HSE06 on r²SCAN geometries run on GaAs (F-43m) with Cl replacing 3.12% of the As atoms (6.9×10²⁰ cm⁻³), periodically arranged neutral dopants, cell fixed to the undoped r2SCAN one, site point group mm2, spin-orbit interaction omitted (remark: not checked against measurements; one dopant per cell can't show mixed charge states) finished: number of free carriers per dopant atom in the host bands = 0.00
r2SCAN meta-GGA run on non-crystalline Ga-Zn oxide of metal composition Ga:Zn = 1:5, O atom (bonded to 1 Ga and 3 Zn; 3.22 Å from the defect) at interstitial H (charge -1; as a hydroxyl; nearest metals Zn at 2.3 Å, Zn at 2.5 Å, Zn at 2.8 Å, Zn at 3.0 Å and Zn at 3.4 Å) (remark: such values missed their lab check; a learned potential made the glass; metals trap two of the electrons, and in HSE06 such forms are almost never as stable as charge +1; includes a lasting rearrangement of the glass) finished: ¹⁷O quadrupole coupling C_Q (eQV_zz/h) = 1.31 MHz, quadrupole asymmetry parameter η = 0.43
RPBE on r²SCAN geometries run on Au (Fm-3m), vacancy-assisted Cr migration, Au-site substitutional–vacancy pair, vacancy also on the Au site (remark: the same calculation in r2SCAN missed its lab check on differences between solutes) finished: Ea for diffusion, equilibrium cv = 1.09 eV, Ea for diffusion at constant cv = 0.80 eV
RPBE on rescaled r²SCAN geometries run on Re (P63/mmc), O at a vacancy trap site (remark: not checked against measurements) finished: common logarithm of the vacancy content per matrix atom that puts half of the O in O–vacancy complexes at 100 °C = -30.0, common logarithm of the vacancy content per matrix atom that puts half of the O in O–vacancy complexes at 400 °C = -16.8, common logarithm of the vacancy content per matrix atom that puts half of the O in O–vacancy complexes at 800 °C = -10.7
DD-PBE0 on HSE06 geometries run on 3C-SiC (F-43m), Au on Si's site, 3C polytype, charge +1, spin 1, about C1 symmetry, nucleus: C with 3 Si at 1.86 to 1.90 Å and 1 Au at 2.10 Å, 3.46 Å from the atom with the most spin (remark: the ground state is unsure) finished: isotropic ¹³C hyperfine coupling constant = 10.6 MHz, ¹³C anisotropic hyperfine parameter b (A∥ = a + 2b) = 11.9 MHz, site spin magnetisation (Voronoi-cell integration) = 0.271 electrons
HSE06 hybrid DFT run on zincblende SiGe (F-43m), F_i–O_i, an ordered alloy, charge 0, spin 1/2, about Cs symmetry, nucleus: Si with 4 Ge at 2.39 to 2.43 Å and 1 F at 2.70 Å, 6.13 Å from the atom with the most spin, mean of 2 alike (remark: this charge is never the stable one; sensitive to the k-mesh) finished: site spin magnetisation (Voronoi-cell integration) = 0.020 electrons, s contribution to the site's PAW-sphere spin magnetisation = 0.001 electrons, p-projected spin magnetization within the atom's PAW sphere = 0.009 electrons
optB88-vdW//rev-vdW-DF2 run on cleavage of SiHCl3* into SiHCl2* + Cl* on a Mo3Si(110) slab terminated by Si and pre-covered by 3.7 PF3 per nm², surface cell area 1.35 nm² (remark: not checked against measurements) finished: reaction energy with each species adsorbed separately = -0.22 eV
transition-state theory on r²SCAN+rVV10 with RPBE's prefactor run on isolated In adatom on Ni(111) (remark: this method missed its lab check on barriers; only a scale, as the barrier is under 3 kT) finished: hopping rate per path in the easiest direction at 25 °C = 1.2e+11 s⁻¹, hopping rate per path in the easiest direction at 100 °C = 1.7e+11 s⁻¹, hopping rate per path in the easiest direction at 250 °C = 2.7e+11 s⁻¹, hopping rate per path in the easiest direction at 400 °C = 3.4e+11 s⁻¹
HSE06 on r²SCAN+rVV10 geometries run on polar orthorhombic (Pca21) HfO2 with La on 6.25% of the cation sites and compensating vacancies on 1.56% of the O sites, (111) film at -1% biaxial strain, one quasi-random Hf30La2O63 cell, uniform polarization reversal with the polar and spacer layers swapping roles (remark: not checked against measurements) finished: polarization switching barrier = 60.9 meV per formula unit
r²SCAN+rVV10 run on hydroxylated monoclinic HfO2(-111) slab carrying 2.3 bridging and 2.3 terminal OH groups per square nanometer, band of the C-H stretch of CH3 bonded to Al and Hf (the higher in wavenumber of 2 such; one mode per cell) at the reacting site after the step O-H* + AlMe3 → O-AlMe2* + CH4, cell area 1.3 nm² (remark: such values missed their lab check in r2SCAN+rVV10; the product may have lower forms) finished: ω_harm = 3004 cm^-1, anharmonic vibrational frequency in the Morse approximation = 2875 cm^-1, harmonic vibrational frequency upon H-to-D isotopic substitution = 2205 cm^-1
r²SCAN-D4/SMD//B3LYP-D4 run on Si-H bond of SiH2(SiH3)-H, a model cluster for silicon, oxidized by aqueous H2O2 in the presence of NH3, single-step oxidation, alternative to the lowest path found, 3 added explicit waters, 1 M preassembled etchant (remark: this method missed its lab check) finished: overall free-energy barrier ΔG‡ (25 °C, largest climb from the reactants or any earlier minimum) = 64.9 kJ mol⁻¹
r²SCAN+rVV10 run on Si dangling bond with three Si back-bonds in the near-interface region of Si(001) covered by HfO2, 0.7 Å into the Si from interface 2, the lower (001) face of Si against HfO2, total charge 0, reaction: Si• + H2S → Si-SH + H (remark: one path at one site in one model; a route with other bond changes is lower; the released atom ends up bonded, not free; not checked against measurements) finished: apparent reaction barrier measured from the isolated neutral dangling bond and gaseous H2S = 0.01 eV
r²SCAN+rVV10 run on β-Si3N4(10-10) with 4.5 NH2 and 4.5 NH per nm², after adsorbing 6.0 HF per nm², 1.32 nm² cell finished: broken back-bond count per simulation cell = 0
RPBE//r²SCAN+rVV10 run on initially bare diamond(100), with symmetric dimers (2×1), after adsorbing 15.8 HF per nm², reaction HF(g) → HF(surface, split or whole), 1.01 nm² surface cell (remark: r2SCAN+rVV10 missed its lab check on metals; r2SCAN+rVV10's magnetism here may be an artefact) finished: average reaction energy from zero to this coverage = -1.41 eV, mean differential reaction energy over the coverage step from 11.9 per nm² to this coverage = -0.19 eV
DD-RSH-CAM run on Zn4SeS3 (P-43m), Cr_Zn, atomically ordered alloy (remark: this method missed its lab check on levels) finished: ZPL energy for electron capture by the +1 charge state = 2.92 eV, structural relaxation energy after a defect of charge +1 captures an electron = 0.51 eV, ⟨ħω⟩ (e⁻ capture, initial q = +1) = 37 meV, lower limit of the Huang-Rhys parameter for electron capture at q = +1 = 13.8, classical electron capture barrier for charge state +1 = 2.87 eV, photoluminescence peak energy for radiative recombination of a conduction-band electron with the defect in charge state +1 = 2.42 eV
r2SCAN meta-GGA run on non-crystalline Ga-Zn oxide of metal composition Ga:Zn = 5:1, Ga atom (bonded to 5 O; to 4 O without the defect; 3.47 Å from the defect) at an O vacancy (charge +2; the missing O was bonded to 3 Ga and 1 Zn; nearest metals Ga at 1.9 Å, Ga at 2.3 Å, Zn at 2.5 Å, Ga at 2.8 Å and Ga at 3.0 Å) (remark: not checked against measurements; a learned potential made the glass; includes a lasting rearrangement of the glass; without the cell's charged background, about 0.2 eV higher per unit of positive charge; with the core hole its sign may differ) finished: initial-state Ga 1s core-level binding energy shift relative to the Ga average in the defect-free film = -0.26 eV, ΔEB(Ga 1s, initial state) with respect to the same site in the defect-free cell = -0.27 eV
r²SCAN on HSE06 geometries run on bixbyite In2O3 (Ia-3), Ga on In's site next to N on O's site, charge 0, spin 1/2, on the In site with 6 O at a mean 2.19 Å, about C1 symmetry, nucleus: N with 1 Ga at 2.00 Å and 3 In at 2.18 to 2.49 Å, part of the defect and with the most spin finished: quadrupolar coupling constant CQ for nitrogen-14 = 4.75 MHz, site spin magnetisation (Voronoi-cell integration) = 0.817 electrons
r²SCAN on HSE06 geometries run on beta-Ga2O3, Ti_Ga–H_i, charge +1, spin 1/2, on the Ga site with 6 O at a mean 2.00 Å, about C1 symmetry, nucleus: Ga with 6 O at 1.93 to 2.09 Å, 3.04 Å from the atom with the most spin finished: CQ(⁶⁹Ga) = 8.62 MHz, site spin magnetisation (Voronoi-cell integration) = 0.010 electrons
BEEF-vdW on rev-vdW-DF2 geometries run on bare Pt(111) substrate, ordered monolayer of the phosphonic acid C8H19O3P (R-PO(OH)2 → RPO3* + H2, R = octyl) (remark: not checked against measurements; a small difference, which magnifies errors) finished: reaction energy per additional molecule as coverage goes from 3.75 to 4.28 nm⁻² (negative if favourable) = 0.7 eV, reaction energy per additional molecule as coverage goes from 4.28 to 5.00 nm⁻² (negative if favourable) = 1.6 eV
r²SCAN-D4/SMD//B3LYP-D4 run on the aqueous cleavage of the Si-O bond of Si(GeH3)3-OH (a cluster model of SiGe) by F⁻, 3 further explicit waters, etchant at 1 mol/L, associative path (remark: this method missed its lab check; the change with temperature is unreliable) finished: log₁₀(k_TST/s⁻¹) per bond (80 °C, [etchant] = 1 M) = -0.5
r²SCAN molecular dynamics run on initially bare TiN(100), then modified (added H: 8.4 per nm²), recoil ejection of NH3 from the surface, kick along the outward normal to the group NH3 as a whole, which has 1 N-Ti bond to the surface and whose N lies 0.65 Å below the highest atom, 0.71 nm² cell at 0 K (remark: not checked against measurements; may be off, as the trajectory didn't conserve energy well) finished: kinetic energy left in the outward centre-of-mass motion of NH3 once free of the surface, estimated for a recoil of 1.492 eV = 0.02 eV
HSE06 hybrid DFT run on H at an interstitial site in amorphous In-Ga oxide (In:Ga = 1:1 at. ratio), average of 3 sites, each coordinated by 1 In (remark: a learned potential made the glass; not checked against measurements; in r2SCAN it would probably ionise first at some sites) finished: lowest Em for one H jump from metal to metal, charge -1 = 0.83 eV
r2SCAN meta-GGA run on amorphous 2:1:3 indium-gallium-zinc oxide, Zn atom (bonded to 4 O; 3.98 Å from the defect) (the lower in coupling of 2 such) at an O vacancy (charge +2; the missing O was bonded to 3 In and 1 Zn; nearest metals In at 2.2 Å, Zn at 2.4 Å, In at 2.4 Å, In at 2.5 Å and Zn at 2.8 Å) (remark: such values missed their lab check; a learned potential made the glass) finished: ⁶⁷Zn quadrupole coupling constant (C_Q) = 21.6 MHz, quadrupole asymmetry parameter η = 0.83
r²SCAN ΔSCF on r²SCAN+rVV10 geometries run on hydroxylated hexagonal La2O3(0001), with 10.0 OH per nm², N atom (in C7H11HfN; bonded to 2 C and Hf; accepting 2 H bonds from O) of the adsorbed product of the step O-H* + O-Hf(C5H5)(NMe2)2* → (O)2Hf(C5H5)(NMe2)* + HNMe2 (earlier: HfCp(NMe2)3 binds at O-H and loses NMe2 as HNMe2), coverage 0.83 per nm² (remark: its lab check passed, but had no case like this; one of several forms of this termination; the surface is metastable, as it has a lower form; the product may have lower forms; a little less sure, as it converged slowly) finished: EB(N 1s) (adsorbate-free surface E_vac = 0, calibrated to one experimental line) = 401.95 eV